Computed values

[HISS] Rb2CuAuCl2Br4 in #139, (100) facet, 14.8 Å film (remark: doubtful: it includes the strain energy of another functional's geometry): surface energy γ = 0.11 J m⁻²
[rVV10] TaMoS3Se in #164, neutral vacant S site (Va_S) (site 1 of 3), 36-atom cell: near-Fermi-level density of states (DOS, window half-width ≈ 0.4 eV) = 0.452 states/eV per atom
[r2SCAN+SOC] Hf2TiNbSi8 in #6, Ta incorporated on the Hf sublattice (Ta_Hf) (site 1 of 2), 1 in 4: near-Fermi-level density of states (DOS, window half-width ≈ 0.4 eV) = 0.358 states/eV per atom
[PBEsol] Sr4Mg3Al in #123, (110) facet, 5.7 Å film: workfunction = 2.67 eV